La2Li2O10Ti3 [No. 139], at a pressure of 12 GPa
functional: r²SCAN+rVV10
directional harmonic mean hole mass ⟨1/mh*⟩⁻¹: 1.295 m0